{"compound": "Cl impurity at the hcp Ru (10-13)[1-210] symmetric tilt GB", "system": "solute coverage of 1.5 nm⁻²", "method": "PBEsol", "remark": "the same calculation in r2SCAN missed its lab check", "energy change on moving the solute from its most stable bulk Ru site to the most stable segregation site (negative if bound) [eV]": -1.33}